Computed values

Calculations on Cu₅Zn₂Sc₂S₈ (Pm, monoclinic) (pair: Cu Zn) with PET-MAD, in a cluster expansion on structures that the potential relaxed and DFT didn't (remark: or higher) yield a temperature of full disorder by a learned potential's cluster expansion of 4000 K.